Calculated properties

Q: What does PBEsol on HSE06 geometries give for an O dangling bond (backed by one Si) with Cl in place of the O (charge 0; 5.5 Å into the amorphous SiO2 from the interface; nearest its centre are Cl at 0.0 Å, Si at 2.0 Å and O at 2.9 Å) in a stack of SiO₂ film on the Si(001) substrate in model 3 (remark: atoms' shifts narrowly missed their lab check; one small model of the interface)?
A: The initial-state Si 2p XPS shift produced by the defect at a single atomic site 2.0 Å from its center is 0.66 eV, the initial-state O 1s XPS shift produced by the defect at a single atomic site 2.9 Å from its center is 0.31 eV, the defect-induced O 1s XPS binding energy shift in the initial-state approximation for the one atom of the lower-valued of 2 types located 3.0 Å from the center of the defect is -0.10 eV, the defect-induced O 1s XPS binding energy shift in the initial-state approximation for the one atom of the higher-valued of 2 types located 3.0 Å from the center of the defect is 0.30 eV, the defect-induced O 1s XPS binding energy shift in the initial-state approximation for the one atom of the lower-valued of 2 types located 3.1 Å from the center of the defect is -0.45 eV and the defect-induced O 1s XPS binding energy shift in the initial-state approximation for the one atom of the higher-valued of 2 types located 3.1 Å from the center of the defect is 0.31 eV.

Q: What does PBEsol on HSE06 geometries give for an O vacancy (charge 0; 2.7 Å into the amorphous SiO2 from the interface at the Si face (0001) of 4H-SiC; nearest its centre are Si at 1.3 Å, Si at 1.4 Å and O at 2.3 Å) in a stack of SiO₂ on the basal planes of 4H-SiC (remark: atoms' shifts narrowly missed their lab check; one small model of the interface)?
A: The initial-state Si 2p XPS shift produced by the defect at a single atomic site 1.3 Å from its center is -0.11 eV, the initial-state Si 2p XPS shift produced by the defect at a single atomic site 1.4 Å from its center is -0.18 eV, the initial-state contribution to the defect-induced O 1s binding-energy shift ΔE_B, averaged over 2 atoms at a distance of 2.3 Å from the defect center is 0.09 eV, the initial-state O 1s XPS shift produced by the defect at a single atomic site 2.4 Å from its center is 0.04 eV, the initial-state contribution to the defect-induced O 1s binding-energy shift ΔE_B, averaged over 2 atoms at a distance of 2.5 Å from the defect center is -0.03 eV and the initial-state O 1s XPS shift produced by the defect at a single atomic site 2.7 Å from its center is -0.09 eV.